Calculated properties

CuNbMo₁₄ [Cmmm, no. 65], at 8 GPa by PBEsol => volume per atom 14.9 Å3/atom
Li₃ClI₂ [Imm2, no. 44] by PBEsol+D3(BJ) => bulk elastic modulus 18 GPa